Compound, Case, Theory, Remark, O K-edge absorption intensity at the top of peak 1 of 2 (as a cross section) [Mb], Oxygen K-edge photoabsorption cross section at peak 2 of 2 [Mb]
InGaZnO₄ in the amorphous state, "O atom (of a hydroxyl; neighbours Zn at 2.04 Å (which has 5 O), Ga at 2.17 Å (6 O), In at 2.32 Å (6 O); H at 0.986 Å; 0.99 Å from the defect) at interstitial H (charge +1; as a hydroxyl; nearest metals Zn at 2.2 Å, In at 2.6 Å, Ga at 2.7 Å, In at 2.8 Å and Ga at 2.9 Å), 1 eV broadening, energies calibrated against the measured ZnO peak", r2SCAN with half a core hole, not checked against measurements; a learned potential made the glass, 0.96, 1.68